Calculated properties

| Formula | Symmetry | Case | Method | Result |
|---|---|---|---|---|
| HgZn3S3Se | R3m | (11-20) surface, 9.8 Å film | HSE06 | electron affinity 3.92 eV |
| ZnHgCd2Te4 | Pm | neutral Hg-on-Te antisite defect (Hg_Te) (next to 1 Cd, 1 Hg and 2 Zn), 32-atom supercell, referenced to the pure elements | r2SCAN | formation energy 2.16 eV |
| AgRh3Ba8 | R-3m | - | rev-vdW-DF2 | density of states within about 0.4 eV of the Fermi level 0.640 states/eV per atom |
| CuNi6Ge | P-6m2 | neutral He interstitial (He_i), 24-atom simulation cell | PBEsol | largest shift of a host atom 0.253 Å |